Computed values

compound & space group & case & method & remark & result \\
\hline
intermetallic BaNiGa2 & Cmcm, orthorhombic & +3.38% shear strain between [001] and [010] & EV93 & - & density of states within about 0.2 eV of the Fermi level 0.595 states/eV per atom \\
cobalt aluminum silicide (Co4Al3Si) & P4/mmm, tetragonal & at 10 GPa & LDA & - & density of states within about 0.2 eV of the Fermi level 0.684 states/eV per atom; largest spin moment on one atom 0.000 μB; spin polarisation near the Fermi level 13.28 % \\
hafnium rhodium indium silicide (HfRh4In2Si) & P4/mmm, tetragonal & +2% biaxial strain in the (001) plane & GGA-PBEsol & - & density of states within about 0.2 eV of the Fermi level 0.619 states/eV per atom; mean in-plane stress, positive in tension 3.177 GPa \\
intermetallic La3Ga4Sn2 & C2/m, monoclinic & - & GGA-PBEsol & - & density of states within about 0.2 eV of the Fermi level 0.357 states/eV per atom \\
sodium indium lanthanum phosphide (NaIn2LaP2) & P-3m1, trigonal & on the lattice of NaLi2LaP2 & vdW-DF2 & - & density of states within about 0.2 eV of the Fermi level 0.341 states/eV per atom \\
yttrium ruthenium gallium carbide (YRu2GaC) & Cmcm, orthorhombic & - & GGA-PBEsol & - & density of states within about 0.2 eV of the Fermi level 0.850 states/eV per atom \\
Sc2C & P-3m1 & -2.25% biaxial strain in the (0001) plane, other dimensions held & rVV10 & - & density of states within about 0.2 eV of the Fermi level 0.822 states/eV per atom; mean Fermi velocity 2.019 10⁵ m/s; energy relative to the unstrained cell 14.53 meV/atom; mean in-plane stress, positive in tension -6.024 GPa \\
barium gold phosphide (Ba3Au2P4) & C2/m, monoclinic & - & optPBE-vdW & doubtful & density of states within about 0.2 eV of the Fermi level 0.349 states/eV per atom \\
Al5SiS4 & I4/m, tetragonal & at 4 GPa & LDA & - & density of states within about 0.2 eV of the Fermi level 0.256 states/eV per atom \\
MgCuAgZn6 & Cm & -0.75% biaxial strain in the (010) plane & HSE06 & - & density of states within about 0.2 eV of the Fermi level 0.202 states/eV per atom \\
niobium carbide (Nb4C5) & I4/m, tetragonal & on the lattice of Nb4N5 & r²SCAN & - & density of states within about 0.2 eV of the Fermi level 0.378 states/eV per atom \\
HfSTe & Aem2, orthorhombic & +6.75% shear strain between [001] and [010] & rev-vdW-DF2 & - & density of states within about 0.2 eV of the Fermi level 0.252 states/eV per atom; energy relative to the unstrained cell 14.03 meV/atom; shear stress 2.426 GPa \\